First-principles data

Crystal; Case; Functional; Remark; Result
amorphous HfO2; Na replacing Hf (Na_Hf); HSE06; "this method failed its lab check; a learned potential made the glass"; "standard deviation over sites of the transition level above valence band (-1/-2) 0.18 eV; standard deviation over sites of the transition level above valence band (-2/-3) 0.20 eV; standard deviation over sites of the transition level above valence band (-1/-3) 0.06 eV"
amorphous InGaZnO4; Co on Ga's site; HSE06; "this method failed its lab check; a learned potential made the glass"; "standard deviation over sites of the transition level above valence band (+1/0) 0.20 eV; standard deviation over sites of the transition level above valence band (0/-1) 0.25 eV"
amorphous Y2O3; C replacing Y (C_Y); HSE06; "this method failed its lab check; a learned potential made the glass"; "standard deviation over sites of the transition level above valence band (+1/0) 0.45 eV; standard deviation over sites of the transition level above valence band (0/-1) 0.37 eV; standard deviation over sites of the transition level above valence band (+1/-1) 0.14 eV"
amorphous GeO2; Ti replacing Ge (Ti_Ge); HSE06; "this method failed its lab check; a learned potential made the glass"; "standard deviation over sites of the transition level above valence band (+1/0) 0.26 eV; standard deviation over sites of the transition level above valence band (-1/-2) 1.18 eV"
amorphous Al2O3; interstitial C; HSE06; "this method failed its lab check; a learned potential made the glass"; "standard deviation over sites of the transition level above valence band (+3/+2) 0.50 eV; standard deviation over sites of the transition level above valence band (+2/+1) 0.51 eV; standard deviation over sites of the transition level above valence band (+1/0) 0.64 eV; standard deviation over sites of the transition level above valence band (0/-1) 0.25 eV; standard deviation over sites of the transition level above valence band (-1/-2) 0.19 eV; standard deviation over sites of the transition level above valence band (-2/-3) 0.61 eV"
amorphous Ta2O5; Ti interstitial defect (Ti_i); HSE06; "this method failed its lab check; a learned potential made the glass"; "standard deviation over sites of the transition level above valence band (+4/+3) 0.48 eV; standard deviation over sites of the transition level above valence band (+3/+2) 0.15 eV; standard deviation over sites of the transition level above valence band (+2/+1) 0.20 eV; standard deviation over sites of the transition level above valence band (+1/0) 0.31 eV; standard deviation over sites of the transition level above valence band (+3/+1) 0.12 eV"
amorphous La2O3; In on La's site; HSE06; "this method failed its lab check; a learned potential made the glass"; "standard deviation over sites of the transition level above valence band (+1/0) 0.32 eV; standard deviation over sites of the transition level above valence band (0/-1) 0.23 eV; standard deviation over sites of the transition level above valence band (-1/-2) 0.39 eV; standard deviation over sites of the transition level above valence band (0/-2) 0.28 eV"
amorphous Al3O3N; interstitial N; HSE06; "this method failed its lab check in oxides; a learned potential made the glass"; "standard deviation over sites of the transition level above valence band (-1/-3) 0.50 eV; standard deviation over sites of the transition level above valence band (0/-3) 0.33 eV"
amorphous Si4O5N2; Co on Si's site; HSE06; "this method failed its lab check in oxides; a learned potential made the glass; HSE06 spreads holes too much in silica; the carrier often lies away from the defect"; standard deviation over sites of the transition level above valence band (+1/0) 0.25 eV
amorphous SiO2; O self-interstitial (O_i); HSE06; "this method failed its lab check; a learned potential made the glass; HSE06 spreads holes too much in silica"; "standard deviation over sites of the transition level above valence band (+1/0) 0.11 eV; standard deviation over sites of the transition level above valence band (0/-1) 0.19 eV; standard deviation over sites of the transition level above valence band (-1/-2) 0.44 eV; standard deviation over sites of the transition level above valence band (0/-2) 0.21 eV"
amorphous Hf2Si2O5N2; S on O's site; HSE06; "this method failed its lab check in oxides; a learned potential made the glass; the carrier often lies away from the defect"; "standard deviation over sites of the transition level above valence band (0/-1) 0.27 eV; standard deviation over sites of the transition level above valence band (+2/0) 0.42 eV"
amorphous In2O3; La on In's site; HSE06; "this method failed its lab check; a learned potential made the glass"; standard deviation over sites of the transition level above valence band (+1/0) 0.24 eV